{"compound": "monoclinic CuZnZrTe3", "space_group": "C2/m, #12", "method": "r²SCAN+rVV10", "shear modulus [GPa]": 14, "Young's modulus [GPa]": 36}
{"compound": "orthorhombic LiLa4CoO8", "space_group": "Cmmm, #65", "method": "DFT (r2SCAN)", "net moment [μB/atom]": 0.00}
{"compound": "hexagonal Ti3Fe2Si3", "space_group": "P63/mcm, #193", "method": "DFT (r2SCAN)", "largest atomic moment [μB]": 2.27, "magnetisation [T]": 0.00, "size of the spin polarisation at Fermi level [%]": 0.00, "lead of parallel spins over the best other order [meV per magnetic atom]": -65}
{"compound": "(001) orthorhombic Rb2AgNbSe4 surface", "space_group": "Fddd, #70", "method": "r²SCAN+rVV10", "ionization energy [eV]": 4.75}
{"compound": "Y3GaO6", "space_group": "Cmc21", "system": "(110) surface", "method": "DFT (r2SCAN)", "remark": "on (110), with the saddle 1.12 eV below the gas", "barrier to splitting gaseous H2O in r2SCAN [eV]": 0.00}
{"compound": "orthorhombic Mo2F", "space_group": "Pbcn, #60", "method": "DFT (r2SCAN)", "calculated band gap [eV]": 0.00}
{"compound": "PrGaO3", "space_group": "Pnma", "method": "hybrid DFT (HSE06)", "energy of formation [eV/atom]": -2.74}
{"compound": "trigonal Sr3Mg8Cd(PO4)8", "space_group": "P-3, #147", "system": "spin-paired calculation", "method": "PBE0", "volume [Å³/atom]": 13.7}
{"compound": "Bi3ScO6", "space_group": "R-3", "method": "DD-r²SCANH with spin-orbit coupling", "excess of the least direct gap over the band gap by DD-r2SCANH [eV]": 0.00}
{"compound": "orthorhombic Zr3AlC", "space_group": "Cmcm, #63", "system": "dilute Mo solute", "method": "DFT (r2SCAN)", "heat of solution of Mo [eV]": 0.79, "heat of solution of Mo at saturation [eV]": 0.97, "change of volume by one atom of Mo [Å³]": -3.1}
{"compound": "trigonal Li2HfF6", "space_group": "P-31m, #162", "method": "DFT (r2SCAN)", "net moment [μB/atom]": 0.00}
{"compound": "Cu2CdGeTe3S", "space_group": "Cm", "method": "DFT (r2SCAN)", "density [g/cm³]": 5.76, "energy above competing phases [meV/atom]": 36, "cohesive energy [eV/atom]": 3.09}
{"compound": "AgGa5Se4S4", "space_group": "P-42m", "method": "DFT (r2SCAN)", "energy of formation [eV/atom]": -0.70}
{"compound": "Tl2SeS", "space_group": "Fmmm", "method": "DFT (r2SCAN)", "energy of formation [eV/atom]": -0.35}
{"compound": "monoclinic Mg4Al", "space_group": "C2/m, #12", "method": "r²SCAN+rVV10", "density [g/cm³]": 1.97, "energy above competing phases [meV/atom]": 35, "cohesive energy [eV/atom]": 2.17, "states at Fermi level [per eV per atom]": 0.38}
{"compound": "LaNiB3O7", "space_group": "Cmme", "method": "r²SCAN+U+rVV10", "net moment [μB/atom]": 0.00}